When the dipolar dissociation (DD) channel e⁻ + TaOBr → O⁻ + [TaBr]⁺ + e⁻ (gas phase) is calculated with r2SCAN-D4//ωB97X-D3(BJ) (remark: not checked against measurements; a ground state's spin is unsure), the thermochemical threshold energy at 0 K is 13.99 eV.

When (110)-oriented α-PdCl2 (periodic surface cell, 1.55 nm² in area) is calculated with r2SCAN+rVV10, the highest occupied level of the slab (relative to vacuum) is -6.67 eV and the lowest unoccupied level of the slab (relative to vacuum) is -5.50 eV.

When O on the P site (O_P) in zincblende BP (neutral charge state, 1 unpaired electron, defect concentration 1 × 10²⁰ cm⁻³) is calculated with HSE06 (partly with r2SCAN force constants) + T-matrix and Boltzmann transport (remark: the same calculation in r2SCAN missed its lab check; leaves out scattering by the defect's spin or reorientation; from a small supercell, whose images affect the defect strongly), the mean phonon-defect scattering rate (1.5 THz) is 0.072 ns⁻¹, the mean phonon-defect scattering rate (2 THz) is 0.23 ns⁻¹, the mean phonon-defect scattering rate (3 THz) is 1.2 ns⁻¹, the mean phonon-defect scattering rate (4 THz) is 4.3 ns⁻¹, the mean phonon-defect scattering rate (6 THz) is 34 ns⁻¹ and the mean phonon-defect scattering rate (8 THz) is 57 ns⁻¹.

We ran PBEsol ΔSCF on r2SCAN+rVV10 geometries on a Si atom (in Cl2HOSi; bonded to O and 2 Cl, and to O of the surface) of the adsorbed product of the step O-SiCl3* + H2O → O-SiCl2(OH)* + HCl (earlier: SiCl4 binds at O-H and loses Cl as HCl) on a-SiO2 functionalized with OH at 4.1 groups/nm² (areal coverage of 0.69 per square nanometer) (remark: its lab check passed, but had no case like this; one small patch, and a learned potential made the glass; the surface is metastable, as it has a lower form; the product may have lower forms) and found that its core-level Si 2p3/2 binding energy (from the vacuum level of the adsorbate-free surface, calibrated to one measured line) is 108.84 eV and its core-level Si 2p3/2 binding-energy shift (relative to the substrate's own line) is 0.25 eV.

We ran HSE06 ΔSCF on r2SCAN+rVV10 geometries on a C atom (bonded to H, 2 C and La; C-C 1.41 Å, C-La 2.85 Å; one of 6 alike) of gaseous tris(isopropylcyclopentadienyl)lanthanum (La(iPrCp)3) (isolated molecule) (remark: its lab check passed, but lacked some of these elements) and found that its core-level C 1s binding energy (from the vacuum level, calibrated to one measured line) is 289.23 eV and its core-level C 1s binding-energy shift (relative to C bonded to 4 H in gaseous CH4) is -1.61 eV.

We ran a mean-field microkinetic model on rev-vdW-DF2 (worse than guessing on published processes) on RuF5/Al(CH3)3 thermal ALD of RuAl (RuF5 dosed first) on Al-terminated RuAl(100) (doses: 10 Pa for 2 s then 100 Pa for 10 s, with 5 s purges) (remark: this model missed its lab check; saturation is unsure, as dense layers rebuild the surface; by-products leave only because the model's crowding weakens their binding; growth, off the film's composition, with solid C favoured; the amount may depend on the film's assumed reach; the co-reactant alone keeps depositing its own metal; the outcome rests on a by-product's vapour pressure, which is very unsure) and found that its net Al growth per cycle (400 °C) is 4.5 atoms/nm² and its net Ru growth per cycle (400 °C) is 1.5 atoms/nm².

We ran ωB97M-V//ωB97X-D3(BJ) on the gas-phase dissociative ionization e⁻ + GeMe2(NH2)2 → GeMe2(NH2) + NH2⁺ + 2 e⁻ (remark: not checked against measurements) and found that its thermochemical threshold energy at 0 K is 14.83 eV.

When the gas-phase ion-pair formation e⁻ + Mg(OH)(OiPr) → Mg(OiPr)⁺ (rearranged) + OH⁻ + e⁻ is calculated with PBE0-D3(BJ)//ωB97X-D3(BJ) (remark: not checked against measurements), the thermochemical threshold energy at 0 K is 9.96 eV.

We ran r2SCAN+rVV10 on the reaction Hf(NMe2)4 → C8H23HfN4* + H* (by C-H scission; Hf(NMe2)4 = tetrakis(dimethylamido)hafnium) at a full inhibitor layer of ethanethiol (bound by EtSH → C2H5S* + ½ H2; 6.1 per nm²), less one molecule per cell, on clean (111) surface of copper (1.48 nm² of surface per supercell) (remark: an unconfirmed saddle) and found that its Bader charge of the reacting Cu atom at the transition state is 0.08 e, its Bader charge of the reacting C atom at the transition state is 0.53 e and its Bader charge of the reacting H atom at the transition state is -0.24 e.

When Chevrel-phase Mo3Se4 (r2SCAN-optimized geometry) is calculated with r2SCAN + Boltzmann transport with a constant relaxation time (remark: this method missed its lab check on Hall coefficients for a constant mean free path), the ordinary weak-field Hall coefficient at 295 K (negative if electron-like) (field along a) is 17.5 ×10⁻¹⁰ m³/C, the ordinary weak-field Hall coefficient at 295 K (negative if electron-like) (field along c) is 34.1 ×10⁻¹⁰ m³/C and the ordinary weak-field Hall coefficient at 295 K (negative if electron-like) (averaged over directions) is 23.1 ×10⁻¹⁰ m³/C.

When Al substituting for Co at the Σ9 (221)[1-10] symmetric tilt grain boundary in fluorite CoSi2 (one solute atom per 1.27 nm²) is calculated with DFT-r2SCAN (remark: not checked against measurements; the fracture surfaces are metastable), the Rice-Wang change in the work of separation per solute atom (negative if embrittling) (solute left where the cleavage finds it) is -0.67 eV, the change in the work of separation per area (solute left where the cleavage finds it) is -0.08 J/m² and the free-surface segregation energy from a substitutional site in bulk CoSi2 (negative if bound) (solute left where the cleavage finds it) is -1.48 eV.

We ran rev-vdW-DF2 on the loss of Cl from Al(N(CH3)2)2Cl* to form Al(N(CH3)2)2* + Cl* on the NiAl(110) facet with a mixed aluminum–nickel top layer (remark: this method missed its lab check; the saddle has no imaginary mode on a rigid slab) and found that its activation barrier from the adsorbed reactant is 0.85 eV and its energy of the transition state relative to the gas-phase reactant is -1.82 eV.

When Y-doped wurtzite Zn0.67Mg0.33O with Y on 8.33% of cation sites and charge-compensating vacancies on 4.17% of cation sites (cell relaxed to zero stress, single Zn26Mg16Y4O48 SQS, all units switched together via the layered hexagonal phase) is calculated with DFT-PBEsol (remark: the same calculation in r2SCAN+rVV10 missed its lab check; includes an atom's hop to another site; real films switch at far lower fields), the intrinsic coercive field from the path's steepest slope (forward) is 10.3 MV/cm and the intrinsic coercive field from the path's steepest slope (backward) is 9.5 MV/cm.

We ran DFT (LDA) on wurtzite Al0.75Sc0.25N with Hf on 8.33% of the cation sites and C on 8.33% of the anion sites (stress-free, one quasi-random Al32Sc12Hf4C4N44 cell) and found that its static permittivity perpendicular to c (at fixed strain) is 10.32 and its static permittivity along c (at fixed strain) is 16.52.

We ran RPBE//r2SCAN+rVV10 on the reaction Ti(OCH3)2* + CH3OH(g) → Ti(OCH3)3* + H* (on O) at a top Ti atom (originally bonded to 5 O) on pristine rutile TiO2(110) (periodic surface cell, 1.15 nm² in area) (remark: not checked against measurements; a state may be metastable; sensitive to the slab's thickness; the last uptake includes an O atom's return to its site) and found that its reaction energy of the ligand's uptake is -1.17 eV.

When the silyl-transfer reaction NiCl2 + Si2H6 → Ni(SiH3)Cl + SiH3Cl in the gas phase is calculated with ωB97X-D3(BJ) (ωB97X-V for some structures), the activation entropy at 298 K and 1 bar (from separated reactants, triplet path) is -146.9 J/(mol K) and the zero-point contribution to the activation enthalpy (from separated reactants, triplet path) is 5.0 kJ/mol.